Calculated properties

O-site vacancy in amorphous quaternary In–Ga–Zn–O, In:Ga:Zn = 4:2:3 (structure 6, 168 atoms per cell) was studied in HSE06 + transition-state theory with r²SCAN prefactors (remark: a learned potential made the glass; not checked against measurements; corrected for the glass's own relaxation), where its common logarithm of the defect's effective diffusion coefficient in cm² s⁻¹, 100 °C, EF = EC, trapping at charge 0 included equals -17.6, its common logarithm of the defect's effective diffusion coefficient in cm² s⁻¹, 200 °C, EF = EC, trapping at charge 0 included equals -13.9, its common logarithm of the defect's effective diffusion coefficient in cm² s⁻¹, 300 °C, EF = EC, trapping at charge 0 included equals -11.7 and its common logarithm of the defect's effective diffusion coefficient in cm² s⁻¹, 400 °C, EF = EC, trapping at charge 0 included equals -10.2.

the reaction SiCl3N(CH3)2* → N(CH3)2* + SiCl3* on Si-terminated tetragonal WSi2(112) was studied in r²SCAN+rVV10//rev-vdW-DF2 (remark: the same calculation in rev-vdW-DF2 missed its lab check; only an estimate, as no saddle converged), where its Ea from the adsorbed reactant equals 1.42 eV and its ETS relative to the gas-phase reactant equals 0.34 eV.

Within rev-vdW-DF2//r²SCAN+rVV10, the reaction [C4H10O3P]* + Mo(CO)6 → [C4H10O3P]Mo(CO)5* + CO at a full inhibitor layer of butylphosphonic acid (bound by BuPO3H2 → PC4H10O3* + ½ H2; 5.9 per nm²) on pristine Mo(110) (1.54 nm² supercell) (remark: not checked against measurements; from a constrained structure, not a true saddle; its electronic state is in doubt) is found to have a ΔE‡ (from the adsorbed state) of 6.33 eV.

cyclo[CH2CH2CHCHCH](ads) on CoSi(100), Co/Si-terminated was studied in optB88-vdW//rev-vdW-DF2 (remark: the same calculation in rev-vdW-DF2 missed its lab check), where its formation energy referenced to gas-phase CH4 and H2 equals 3.82 eV.

A Ga atom (neighbours O at 1.87, 1.90, 1.91, 1.98 and 1.99 Å; nearest metal Ga at 3.05 Å) in amorphous In-Ga oxide (In:Ga = 1:2) (defect-free, quenched sample 2) was studied in DFT-r2SCAN (remark: not checked against measurements; a learned potential made the glass), where its initial-state gallium 1s core-electron binding energy minus its mean value in the film without defects equals 0.12 eV.

Within ωB97M-V//ωB97X-D3(BJ), the gas-phase dissociative ionization e⁻ + PtMe3 → PtMe2 + CH3⁺ + 2 e⁻ (remark: not checked against measurements) is found to have a thermodynamic energy threshold E_thr at 0 K of 11.04 eV.

Within dielectric-dependent r²SCAN hybrid on r²SCAN geometries, the 30° Shockley partial dislocation on the basal plane in AlN (space group P6_3mc, no. 186) (Burgers vector 1/3⟨1-100⟩, line along ⟨11-20⟩, glide plane (0001), core structure: shuffle set, without the glide set's core column, dipole array with cores 14 Å apart) (remark: the same calculation in r2SCAN missed its lab check) is found to have an E_core − E_core(lowest structure in r2SCAN), Al/N core average of 0.759 eV/Å.

Within rev-vdW-DF2, the surface reaction CCHCHCCCH2CC* + O* ⟶ CCHCHCCCHCC* + OH* on the Ir(211) slab is found to have a length of the breaking C-H bond in the transition state of 1.41 Å, a hydrogen-oxygen distance in the activated complex (bond being formed) of 1.20 Å, a ν‡ (magnitude of the imaginary frequency, fixed slab) of 1358 cm⁻¹, a transition-state net Bader charge of the adsorbate of -1.56 e and a zero-point energy correction to the forward activation energy of -0.13 eV.

Within DFT-r2SCAN, polar Pca2₁ Hf0.5Zr0.5O2 with cation-site fractions of 12.5% Al and 12.5% Ta (no applied stress, Hf12Zr12Al4Ta4O64 quasirandom supercell (one configuration), homogeneous reversal via polar-spacer layer interchange) (remark: not checked against measurements) is found to have a polarisation switching barrier of 8.0 meV per formula unit, an energy offset of the reversed-polarization state from the starting state, without dopant migration of 5.3 meV per formula unit and a Ps along c (ΔP/2) of 27.6 μC cm⁻².

interstitial F at the Σ7 (321)[-111] symmetric tilt grain boundary in CsCl-type RuAl (1 solute atom per 1.00 nm²) was studied in RPBE (remark: not checked against measurements), where its segregation energy of the most favorable segregation site, with respect to an interstitial site in bulk RuAl (negative for binding) equals -2.10 eV.

Within rev-vdW-DF2, the surface reaction CCHCHCHCHCO_ads → CHCHCHCHC_ads + CO_ads over Rh(111) (remark: this method missed its lab check) is found to have an Ea from the adsorbed reactant of 0.78 eV.

Within DFT-PBEsol, polar o-HfO2 with 3.12% of the cations replaced by Ba and 1.56% of the O sites left vacant as compensation (one Hf31BaO63 quasi-random supercell as a single-domain (111) film, equibiaxial strain of +3%, Voigt axes set with 1 on the long axis and 3 on the polarization vector counted from the fluorite structure) (remark: not checked against measurements) is found to have an e31 piezoelectric coefficient of -4.46 C/m², an e32 piezoelectric coefficient of -2.56 C/m², an e15 piezoelectric coefficient of -0.77 C/m² and an e24 piezoelectric coefficient of 0.36 C/m².

Within LAK on r²SCAN geometries, an O atom (bonded to 3 In and 1 Ga at 2.03 to 2.18 Å) in amorphous In-Ga-O with In:Ga = 1:1 (undefected host, quenched structure no. 4) (remark: such values missed their lab check; a learned potential made the glass) is found to have a C_Q(¹⁷O) of 1.99 MHz.

Within RPBE//r²SCAN+rVV10, the reaction Si2H6(g) → Si2H5* + H* (dissociative adsorption) at two neighbouring rebonded atoms at a step's foot (bare Si and bare Si) on clean Si(001)-2×1 with rebonded SB steps (4.73 nm² cell) (remark: not checked against measurements; other bonds change too; the steps were kept buckled, though a level form with spins is lower in some methods) is found to have an adsorption energy prior to reaction, negative for binding of 0.05 eV.

An O vacancy holding one H (charge 0; as H on metal; the missing O was bonded to 2 Ga and 1 Zn; nearest metals Zn at 1.8 Å, Ga at 1.9 Å, Zn at 2.5 Å, Ga at 2.8 Å and Ga at 3.3 Å) in amorphous Ga-Zn-O with Ga:Zn = 1:1 was studied in HSE06 on r²SCAN geometries (remark: not checked against measurements; a learned potential made the glass; this form is never the stable one in HSE06), where its overall ESR hyperfine broadening from In, Ga and H nuclei (standard deviation σ) equals 111.4 mT, its square root of the second central moment of the full EPR spectrum due to In, Ga and H hyperfine interactions without the nucleus contributing most equals 1.3 mT and its spin participation ratio (as a fraction of a cell of about 160 atoms) equals 0.029.

Within HSE06 on r²SCAN+rVV10 geometries, a freestanding (100)-oriented rutile SnO2 (P42/mnm) film 2 cation layers thick (bare surfaces) (remark: this method missed its lab check; the k-mesh can miss a band edge) is found to have an ionization energy (IE) from the bulk VBM to the mean vacuum level of the two faces of 9.10 eV.